First-principles data

Mo3W2S6Se4 (space group Cm, No. 8), V_Mo (q = 0) (site 1 of 3), 30-atom host supercell, chemical potentials taken from the elemental phases by HSE06+D3(BJ) (remark: doubtful: it includes the strain energy of another functional's geometry) → formation energy 7.40 eV
NbLa2O5 (space group I4/m, No. 87), La_Nb (q = 0), 32-atom host supercell, chemical potentials taken from the elemental phases by HSE (remark: doubtful: it includes the strain energy of another functional's geometry) → formation energy 1.02 eV
Pt5S4Se3Te3 (space group P3m1, No. 156), V_Te (q = 0) (site 2 of 3), 45-atom host supercell, chemical potentials taken from the elemental phases by r²SCAN+D3(BJ) → formation energy 1.81 eV
KIBr6 (space group P-1, No. 2), O_i (q = 0), 24-atom host supercell, chemical potentials taken from the elemental phases by GGA-PBEsol → formation energy 0.33 eV
Au5Hf3 (space group P4/mmm, No. 123), V_Au (q = 0) (site 2 of 3), in the gold-rich limit, using a cell of 32 atoms by PET-OMat-S (machine-learned potential) → formation energy 1.67 eV
Al3As2Sb (space group Pm), neutral As vacancy (site 3 of 4), 48-atom cell, from the pure elements by GGA-PBEsol → formation energy 3.80 eV
Al5Ag2 (space group I4/mmm, No. 139), V_Al (q = 0) (next to 8 Ag and 4 Al), in the silver-rich limit, using a cell of 35 atoms by SevenNet-l3i5 (machine-learned potential) → formation energy 0.08 eV
AlHf2N MAX phase, Al_Hf (q = 0), 32-atom host supercell, chemical potentials taken from the elemental phases by HSE (remark: doubtful: it includes the strain energy of another functional's geometry) → formation energy 2.27 eV
VTiZr2S8 (space group P-3m1, No. 164), Vac_S (q = 0) (site 1 of 4), 36-atom host supercell, chemical potentials taken from the elemental phases by SevenNet-0+D3(BJ) (machine-learned potential) → formation energy 2.01 eV
Pd3SbO8 (space group R-3m, No. 166), V_O (q = 0) (next to 2 Pd and 1 Sb), 24-atom host supercell, chemical potentials taken from the elemental phases by GGA-PBEsol → formation energy 1.74 eV
ZrScSr2O6 (space group P21/c, No. 14), Sr_Sc (q = 0), 40-atom host supercell, chemical potentials taken from the elemental phases by GGA-PBEsol → formation energy 5.85 eV
Zr4CO (space group Pnc2, No. 30), O_i (q = 0), 24-atom host supercell, chemical potentials taken from the elemental phases by DFT-LDA (remark: doubtful: it includes the strain energy of another functional's geometry) → formation energy -6.05 eV